Crystal, Symmetry, System, Theory, Remark, Result
cubic molybdenum, Im-3m, "Ti-S complex formed by replacing two Mo atoms with one Ti and one S, 108-atom host supercell", PBEsol on rescaled r2SCAN geometries, the same calculation in r2SCAN missed its lab check on indium's pairs in Cu and Ag, "binding energy (most stable structure identified, positive for attraction and negative for repulsion) 0.058 eV"
hexagonal ruthenium, P6_3/mmc, "Ta_Ru + C_i defect complex, 96-site supercell, pair separation 2.12 Å, 4 common host neighbors, C coordinated by 5 Ru", DFT-r2SCAN, not checked against measurements, E_b (positive if bound) 0.245 eV
cubic copper, Fm-3m, "Rh_Cu + H_i defect complex, 108-site supercell, pair separation 1.73 Å, 4 common host neighbors, H coordinated by 5 Cu", RPBE on rescaled r2SCAN geometries, not checked against measurements, E_b (positive if bound) 0.251 eV
cubic ruthenium aluminide, Pm-3m, "Ti_Al + O_i defect complex, isostructural with CsCl, 108 atomic sites per supercell", PBEsol on rescaled r2SCAN geometries, not checked against measurements, "binding energy (most stable structure identified, positive for attraction and negative for repulsion) 0.323 eV"
cubic aluminum, Fm-3m, "Co_Al + O_i defect complex, supercell of 108 sites, d_pair = 2.10 Å, no host neighbors in common, CN(O–Al) = 3", RPBE on rescaled r2SCAN geometries, not checked against measurements; too high if the lone guest has a lower state with a moment, E_b (positive if bound) -0.376 eV
Rh, Fm-3m, "F-O pair (F off-centre on a vacant Rh site and interstitial O), 108-site supercell, 3.93 Å apart, sharing 1 host neighbour, F beside 1 Rh, O beside 4 Rh", RPBE on rescaled r2SCAN geometries, "not checked against measurements; may include binding to the vacancy beside F; the interaction reaches far, so further shells and periodic images may matter", E_b (positive if bound) 0.324 eV
single V atom on freestanding pristine monolayer 1T-PtS2, -, -, r2SCAN+rVV10, "this method missed its lab check; at its deepest site the atom has taken the place of one Pt, which it pushed off", "binding energy at the most stable site, relative to the free atom (positive = bound) 4.72 eV; energy change on moving one V atom from the bulk to its most stable site 0.19 eV"
tetragonal copper dialuminide, I4/mcm, "Mn_Cu + F_i defect complex, θ-phase, 96 lattice sites per supercell, pair distance 3.31 Å, sharing 1 host neighbour, F sitting next to 2 Al atoms", PBEsol on rescaled r2SCAN geometries, not checked against measurements; the functionals find different magnetic states, E_b (positive if bound) 0.002 eV